Formula  Space group  Case  Functional  Result  measured
Sr3WO6  P21/c  temperature: 300  hybrid DFT (HSE06)  largest eigenvalue of the κl tensor at 300 K (HSE06 + BTE) 1.22 W m⁻¹ K⁻¹; HSE06-BTE average κ_lat at 300 K with no isotope scattering 1.17 W m⁻¹ K⁻¹; 4-phonon scattering normalised by total scattering for heat-transporting modes at 300 K (phonon Boltzmann equation, HSE06 hybrid DFT) 14.2 %; phonon mean free path at 50% cumulative lattice thermal conductivity at 300 K (BTE, HSE06) 5.6 nm; aa component of the lattice thermal conductivity tensor at 300 K (phonon Boltzmann equation, DFT-HSE06) 1.14 W m⁻¹ K⁻¹; HSE06 phonon thermal conductivity in the b direction at 300 K from Boltzmann transport theory 1.17 W m⁻¹ K⁻¹  -
TiAu3  Pmmn  -  DFT (PBEsol)  formation energy from the elements -0.38 eV atom⁻¹  -
pyrite-type MgTe2  -  temperature: 300  Boltzmann equation in r2SCAN+rVV10  r²SCAN+rVV10 κl,avg at T = 300 K 4.4 W m⁻¹ K⁻¹; κ_lat along the lowest-conductivity axis (T = 300 K, BTE, r²SCAN) 4.38 W m⁻¹ K⁻¹; highest-to-lowest directional ratio of lattice thermal conductivity κl at 300 K obtained by solving the BTE with r2SCAN force constants 1.00; mean fractional phonon linewidth at T = 300 K from r²SCAN Boltzmann transport calculations 1.39 %; fractional contribution of intermode tunnelling to κph at T = 300 K from the phonon Boltzmann equation in r2SCAN 2.23 %  -
ZrBeAl  P-6m2  -  r2SCAN+rVV10  bulk modulus B 121 GPa  -
GeSiBr  P-3m1  -  hybrid DFT (HSE06)  calculated minimum direct band gap 1.26 eV  -
Cu  Fm-3m  -  r2SCAN, quasi-harmonic to first order  direction-averaged linear expansion coefficient αL(300 K) computed with the r2SCAN functional 14.7 ppm/°C; average linear thermal expansion coefficient from 300 to 1000 K calculated with r2SCAN 15.4 ppm/°C; r2SCAN Grüneisen parameter γ at 300 K 2.05; constant-volume thermal pressure coefficient at 300 K from the r2SCAN functional 7.02 MPa/K  linear thermal expansion coefficient = 17.7 10⁻⁶/K (fcc, 293 to 573 K), Grüneisen parameter = 1.98 (298 K, from thermodynamic data)
O3-NaScO2  -  -  DD-r2SCANH  minimum direct energy gap less the fundamental gap with the dielectric-dependent hybrid DD-r²SCANH 0.74 eV  -
ordered Ge0.5Si0.5Te  R3m  -  r2SCAN+rVV10  formation energy from the elements 0.10 eV atom⁻¹  -
GaGe2SbTe6  R3  -  r2SCAN+rVV10  formation energy with respect to competing phases 29 meV atom⁻¹  -
Ba3PdO4  Immm  -  r2SCAN+rVV10  formation energy from the elements -2.41 eV atom⁻¹  -
(010)-oriented BaGeN2 surface  Cmce  -  DFT (r2SCAN)  ionisation energy 1.96 eV  -
Tl2GeS4  P21/c  -  r2SCAN+rVV10  shear modulus 9 GPa; elastic modulus (E) 23 GPa  -
ordered Cd0.5Zn0.5Ge0.5Si0.5As2  I-4  -  hybrid DFT (HSE06)  calculated minimum direct band gap 1.06 eV  -
GeSi  R-3m  (10-14) surface  DFT (r2SCAN)  surface energy σ 1.27 J/m^2  -
La9ScAl4S21  R3  -  DFT (r2SCAN)  average volume per atom 23.6 Å³/atom  -
V2Mo3H  I-4m2  -  DFT (r2SCAN)  r2SCAN resistivity of a square wire of width 8 nm at 300 K 22.2 μΩ·cm  -
InGaSb2  I-42d  -  r2SCAN+rVV10  shear modulus 28 GPa; elastic modulus (E) 71 GPa  -
Zr2TiGeO8  I-42m  (100) surface  DFT (r2SCAN)  ionisation energy 7.66 eV  -
Zr4C3  C2/c  -  DFT (r2SCAN)  formation energy from the elements -0.94 eV atom⁻¹  -
LiPd2Be15  P3m1  (01-11) surface  DFT (r2SCAN)  surface energy σ 2.09 J/m^2  -
BaRe2Os2B4  P-4  -  DFT (r2SCAN)  shear modulus 105 GPa; elastic modulus (E) 274 GPa  -
LuOBr  R-3m  temperature: 300  Boltzmann equation in r2SCAN+rVV10  BTE-calculated mean phonon thermal conductivity κph at 300 K using the r²SCAN functional 11.67 W m⁻¹ K⁻¹; κ_lat along the lowest-conductivity axis (T = 300 K, BTE, r²SCAN) 1.54 W m⁻¹ K⁻¹; κL,max/κL,min (r2SCAN+vdW, 300 K) 10.9; mean phonon Γ/ω (r2SCAN+vdW, 300 K) 0.9 %; fractional contribution of intermode tunnelling to κph at T = 300 K from the phonon Boltzmann equation in r2SCAN 1.00 %  -
Nd2Cr3O12  C2/c  -  r2SCAN+U  average volume per atom 13.7 Å³/atom  -
InGa2SnO6  Pnnm  -  DFT (r2SCAN)  shear modulus 72 GPa; elastic modulus (E) 190 GPa  -